## WCrGe2Si2 (Amm2, No. 38)
SevenNet-0 (machine-learned potential) results
cell volume per atom: 13.8 A^3/atom